Simulation summary

1. SO2 on Ru(0001) with one hcp-hollow O per four surface Ru atoms in a (2×2) arrangement, molecularly adsorbed at 0.99 per nm²: r2SCAN+rVV10 (remark: not checked against measurements) electronic adsorption energy ΔE_ads, exothermic negative -2.09 eV
2. HCl(ads) on clean Cu(100), molecularly adsorbed at 0.99 per nm²: vdW-DF2 (remark: the same calculation in r2SCAN+rVV10 missed its lab check; at best metastable, as a reacted form is lower in r2SCAN+rVV10) electronic adsorption energy ΔE_ads, exothermic negative -0.17 eV
3. GeCl4 on low-cristobalite SiO2(101) with OSiMe3 and OH densities of 2.4 and 2.4 per nm², respectively, molecularly adsorbed at 0.61 per nm²: r2SCAN+rVV10 (remark: not checked against measurements; distant slab atoms move, so it may depend on the cell's size; one of several forms of this termination) electronic adsorption energy ΔE_ads, exothermic negative -0.39 eV
4. AlEt3 adsorbed on Ge(100)-(2×1), with one Cl on each dimer atom, molecularly adsorbed at 0.78 per nm²: rev-vdW-DF2//r2SCAN+rVV10 (remark: not checked against measurements; counts from the monomer, though the vapour can be largely dimers; at best metastable, as a reacted form is lower in r2SCAN+rVV10) electronic adsorption energy ΔE_ads, exothermic negative -0.51 eV
5. SiH4 adsorbed on CH3-terminated Si(111), with one CH3 on each top Si atom, molecularly adsorbed at 0.87 per nm²: HSE06-D3//r2SCAN+rVV10 (remark: not checked against measurements) electronic adsorption energy ΔE_ads, exothermic negative -0.18 eV
6. hydroxylated anatase TiO2(001) (4.7 terminal OH per nm²) with adsorbed N2, molecularly adsorbed at 0.78 per nm²: rev-vdW-DF2//r2SCAN+rVV10 (remark: not checked against measurements; the real surface's reconstruction is left out) electronic adsorption energy ΔE_ads, exothermic negative -0.16 eV
7. SiH3(NMe2) adsorbed on bare bixbyite In2O3(111), molecularly adsorbed at 0.56 per nm²: ωB97M-V//r2SCAN+rVV10 (remark: not checked against measurements; partly dissociated, with a bond stretched by over 18%; at best metastable, as a reacted form is lower in r2SCAN+rVV10) electronic adsorption energy ΔE_ads, exothermic negative -1.60 eV
8. MoOF3* on O-precovered Mo(110), 10.7 O nm⁻², slab area 1.12 × 10⁻¹⁴ cm² per cell: RPBE//rev-vdW-DF2 (remark: the same calculation in rev-vdW-DF2 missed its lab check on clean surfaces; the layer rearranges into a higher form than its reference, and a lower one may exist; the layer has a lower arrangement that the search missed) adsorbate binding energy (negative = attractive) -0.85 eV, change in adsorption energy relative to the clean surface (positive = weaker binding) 2.03 eV
9. SiF4/NH-terminated TiN(111), NH filling the next N layer, molecularly adsorbed at 1.08 per nm²: vdW-DF2 (remark: not checked against measurements; an idealized termination) electronic adsorption energy ΔE_ads, exothermic negative -0.23 eV
10. W(CO)6 on unpassivated NiSi(010) in Pnma notation (short axis = b), molecularly adsorbed at 0.89 per nm²: r2SCAN+rVV10 (remark: not checked against measurements; the thin slab distorts; the surface is metastable, as it has a lower form; a bond of the surface opens) electronic adsorption energy ΔE_ads, exothermic negative -1.85 eV
11. SiCl4 adsorbed on hydroxylated monoclinic HfO2(-111), with 2.3 terminal OH and 2.3 bridging OH per nm², coverage 0.76 per nm², intact: RPA+rSE@PBEsol//r2SCAN+rVV10 (remark: not checked against measurements; at best metastable, as a reacted form is lower in r2SCAN+rVV10) electronic adsorption energy ΔE_ads, exothermic negative -1.27 eV
12. PH3(ads) on clean Co(0001), molecularly adsorbed at 1.19 per nm²: vdW-DF2 (remark: the same calculation in r2SCAN+rVV10 missed its lab check; at best metastable, as a reacted form is lower in r2SCAN+rVV10) electronic adsorption energy ΔE_ads, exothermic negative -0.79 eV